Computed values

According to GFN1-xTB (tight binding), SnSi5C6 [Cm] (-3% biaxial strain in the (001) plane, other dimensions held) (remark: doubtful) has an electron band mass of 0.41 m₀.
According to DFT-PBE, HgCd3S4 [P3m1] has an electron band mass of 0.08 m₀.
According to DFT-PBE, Sc2Ge2Te5 [P-3m1] (at 2 GPa) has an electron band mass of 0.43 m₀.
According to GFN1-xTB (tight binding), AlB5N6 [Amm2] (at 3 GPa) has an electron band mass of 0.75 m₀.
According to PBE+D3(BJ), In4Te5O [Cm] has an electron band mass of 0.15 m₀.
At the DFT (r2SCAN) level, B-Ta2O5 (+4.5% shear strain between [001] and [010]) (remark: doubtful) shows an electron band mass of 1.25 m₀.
According to DFT-PBE, HfZrO4 [P21/m] (+2% biaxial strain in the (001) plane) has an electron band mass of 0.89 m₀.
At the DFT (LDA) level, TaSbO5 [I4mm] (remark: doubtful) shows an electron band mass of 0.99 m₀.
At the DFT-PBEsol level, a sheet of GeTe (-1.5% biaxial strain in its plane) shows an electron band mass of 0.07 m₀.
At the optB88-vdW level, BaMnO3 [R3m] shows an electron band mass of 2.91 m₀.
According to optB88-vdW, SbI3Cl8 [P-1] (+1% uniaxial strain along [100]) (remark: doubtful) has an electron band mass of 2.23 m₀.
According to DFT-PBEsol, Na2Ba2H3F3 [P-4m2] (at 3 GPa) has an electron band mass of 1.00 m₀.
According to DFT-PBEsol, La2PbZrO6 [R32] has an electron band mass of 1.75 m₀.
According to DFT-PBEsol, SnWO5 [Cc] (at 2 GPa) (remark: doubtful) has an electron band mass of 1.30 m₀.
According to DFT-PBE, SrAl2TiO6 [P4/mmm] has an electron band mass of 0.94 m₀.
In experiments on unstrained BaTiO3 (phase not stated), the electron mass is 10 m_e (smallest effective mass, slightly oxygen-deficient). At the vdW-DF-cx level, rhombohedral BaTiO3 (+2.4% biaxial strain in the (0001) plane, other dimensions held) shows an electron band mass of 1.74 m₀.
At the TASK level, CsYHgSe3 [Cmcm] shows an electron band mass of 0.40 m₀.
At the DFT (LDA) level, cubic perovskite CsCaF3 [Pm-3m] shows an electron band mass of 0.44 m₀.
At the DFT (r2SCAN) level, GeSiO4 [Ima2] (at 3 GPa) shows an electron band mass of 0.52 m₀.
At the DFT-PBEsol level, MgZn5O6 [R3] (-3% biaxial strain in the (10-10) plane) shows an electron band mass of 0.19 m₀.
At the MS2 level, cubic HfO2 (at 3 GPa) shows an electron band mass of 0.83 m₀.
According to DFT (LDA), Ba2ZrTiO6 [P4/mmm] (+4.5% uniaxial strain along [001], other dimensions held) (remark: doubtful) has an electron band mass of 0.68 m₀.
According to SCAN, LaSnAlTiO6 [F-43m] has an electron band mass of 1.51 m₀.
At the DFT-PBEsol level, CdMgZn2Se4 [P-42m] (+2.4% biaxial strain in the (110) plane) shows an electron band mass of 0.09 m₀.